formula  case  method  remark  result
clean (101) facet of anatase-phase TiO2  ordered monolayer of the carboxylic acid C7H5F9O2 (R-COOH → RCOO* + H*, R = 1H,1H,2H,2H-perfluorohexyl, H* on a surface anion), 2.58 molecules per nm², 1 per cell  optB88-vdW on rev-vdW-DF2 geometries  not checked against measurements  monolayer formation energy per molecule from the uncoated substrate and the vapor (negative values favorable) -2.16 eV
OH-terminated 4H-SiC(0001), one OH per outermost Si atom  ordered monolayer of the silanetriol C7H10O3Si (O-H* + R-Si(OH)3 → O-Si(OH)2R* + H2O, R = benzyl), 4.07 molecules per nm², 2 per cell  optB88-vdW on rev-vdW-DF2 geometries  not checked against measurements; on the hexagonally stacked one of this polytype's two terraces; the silanes aren't cross-linked  monolayer formation energy per molecule from the uncoated substrate and the vapor (negative values favorable) -0.93 eV
clean Al(111)  ordered monolayer of the amine C18H39N (R-NH2 → RNH2*, R = octadecyl), 4.84 molecules per nm², 1 per cell  optB88-vdW on rev-vdW-DF2 geometries  not checked against measurements; a thicker slab binds a little more weakly  monolayer formation energy per molecule from the uncoated substrate and the vapor (negative values favorable) -2.65 eV
bare Ir(111)  ordered monolayer of the phosphonic acid C11H26NO3P (R-PO(OH)2 → RPO3H* + ½ H2, R = 11-aminoundecyl), 4.49 molecules per nm², 2 per cell  BEEF-vdW on rev-vdW-DF2 geometries  not checked against measurements; a thicker slab probably binds a little more strongly  monolayer formation energy per molecule from the uncoated substrate and the vapor (negative values favorable) -1.54 eV
bare wurtzite ZnO(10-10)  ordered monolayer of the sulfonic acid C18H38O3S (R-SO3H → RSO3* + H*, R = octadecyl, H* on a surface anion), 3.98 molecules per nm², 2 per cell  r2SCAN+rVV10 on rev-vdW-DF2 geometries  not checked against measurements  monolayer formation energy per molecule from the uncoated substrate and the vapor (negative values favorable) -4.23 eV
clean Au(111)  ordered monolayer of the phosphonic acid C6H2F5O3P (R-PO(OH)2 → RPO3H* + ½ H2, R = pentafluorophenyl), 2.75 molecules per nm², 1 per cell  rev-vdW-DF2  not checked against measurements; without the herringbone reconstruction  monolayer formation energy per molecule from the uncoated substrate and the vapor (negative values favorable) -0.63 eV; monolayer formation energy per unit area from the uncoated surface and the gas (negative if favourable) -1.7 eV/nm²; surface work function prior to functionalisation 5.48 eV
bare CoSi2(111), ending in a Si-Co-Si trilayer  ordered monolayer of the carboxylic acid C5H10O2 (R-COOH → RCOO* + ½ H2, R = butyl), 3.28 molecules per nm², 2 per cell  BEEF-vdW on rev-vdW-DF2 geometries  not checked against measurements  monolayer formation energy per molecule from the uncoated substrate and the vapor (negative values favorable) -1.06 eV; surface work function prior to functionalisation 5.37 eV
clean Ni(111)  ordered monolayer of the thiol C11H24S (R-SH → RS* + ½ H2, R = undecyl), 3.85 molecules per nm², 1 per cell  optB88-vdW on rev-vdW-DF2 geometries  not checked against measurements  monolayer formation energy per molecule from the uncoated substrate and the vapor (negative values favorable) -2.79 eV
clean Rh(111)  ordered monolayer of the phosphonic acid C12H11O3P (R-PO(OH)2 → RPO3H* + ½ H2, R = biphenyl-4-yl), 4.6 molecules per nm², 2 per cell  rev-vdW-DF2  not checked against measurements  monolayer formation energy per molecule from the uncoated substrate and the vapor (negative values favorable) -2.03 eV; monolayer formation energy per unit area from the uncoated surface and the gas (negative if favourable) -9.3 eV/nm²; surface work function prior to functionalisation 5.46 eV
pristine (001) facet of monoclinic-phase HfO2  ordered monolayer of the thiol C6HF5S (R-SH → RS* + H*, R = pentafluorophenyl, H* on a surface anion), 1.9 molecules per nm², 1 per cell  optB88-vdW on rev-vdW-DF2 geometries  not checked against measurements; the surface may rebuild to a lower form; the reference surface relaxed to a lower form  monolayer formation energy per molecule from the uncoated substrate and the vapor (negative values favorable) -2.26 eV
clean Cu(110)  ordered monolayer of the phosphonic acid C12H27O3P (R-PO(OH)2 → RPO3H* + ½ H2, R = dodecyl), 3.19 molecules per nm², 2 per cell  r2SCAN+rVV10 on rev-vdW-DF2 geometries  not checked against measurements; a thicker slab binds a little more weakly  monolayer formation energy per molecule from the uncoated substrate and the vapor (negative values favorable) -3.08 eV
uncoated rutile-phase SnO2(110)  ordered monolayer of the phosphonic acid C12H27O3P (R-PO(OH)2 → RPO3H* + H*, R = dodecyl, H* on a surface anion), 3.11 molecules per nm², 2 per cell  optB88-vdW on rev-vdW-DF2 geometries  not checked against measurements; sensitive to the slab's thickness; a proton has passed between the heads, so the equation gives their average form  monolayer formation energy per molecule from the uncoated substrate and the vapor (negative values favorable) -4.70 eV
bare (110)-oriented NiAl surface  ordered monolayer of the carboxylic acid C7H6O2 (R-COOH → RCOO* + ½ H2, R = phenyl), 4.33 molecules per nm², 2 per cell  optB88-vdW on rev-vdW-DF2 geometries  not checked against measurements  monolayer formation energy per molecule from the uncoated substrate and the vapor (negative values favorable) -2.17 eV
bare RuAl(110)  ordered monolayer of the alcohol C18H38O (R-OH → RO* + ½ H2, R = octadecyl), 3.19 molecules per nm², 2 per cell  rev-vdW-DF2  not checked against measurements; r2SCAN+rVV10's magnetism here may be an artefact  monolayer formation energy per molecule from the uncoated substrate and the vapor (negative values favorable) -2.48 eV; monolayer formation energy per unit area from the uncoated surface and the gas (negative if favourable) -7.9 eV/nm²; surface work function prior to functionalisation 4.97 eV
clean Ta(110)  ordered monolayer of the amine C8H19N (R-NH2 → RNH2*, R = octyl), 3.72 molecules per nm², 2 per cell  optB88-vdW on rev-vdW-DF2 geometries  not checked against measurements  monolayer formation energy per molecule from the uncoated substrate and the vapor (negative values favorable) -1.89 eV
bare (100)-oriented TiN surface  ordered monolayer of the phosphonic acid C18H39O3P (R-PO(OH)2 → RPO3H* + ½ H2, R = octadecyl), 3.2 molecules per nm², 2 per cell  r2SCAN+rVV10 on rev-vdW-DF2 geometries  not checked against measurements  monolayer formation energy per molecule from the uncoated substrate and the vapor (negative values favorable) -4.79 eV; surface work function prior to functionalisation 2.79 eV